First-principles data

[r2SCAN] Pb6CdSnS8 in P2/m, monoclinic, neutral S vacancy (V_S) (next to 5 Pb and 1 Sn), 32 atoms per supercell: mean outward shift of the defect site's first shell of neighbours = -0.096 Å, largest shift of a host atom = 0.419 Å